Calculated properties

PBE0-D3(BJ)//ωB97X-D3(BJ) run on gas-phase dissociation FeMe → Fe + CH3 (remark: not checked against measurements) finished: bond dissociation energy at 0 K = 1.93 eV
r2SCAN-D4//ωB97X-D3(BJ) run on gas-phase dissociation ZnEt2(PMe3) → ZnEt(PMe3) + C2H5 (remark: not checked against measurements) finished: bond dissociation energy at 0 K = 2.55 eV
CCSD(T)//ωB97X-D3(BJ) run on the gas-phase dissociation AsH(OH) → As(OH) + H (remark: not checked against measurements) finished: bond dissociation energy at 0 K = 2.80 eV
r2SCAN-D4//ωB97X-D3(BJ) run on gas-phase dissociation Mo(C4H6)(CO)4 → Mo(CO)4 + 1,3-C4H6, ligand: butadiene (remark: not checked against measurements) finished: bond dissociation energy at 0 K = 2.02 eV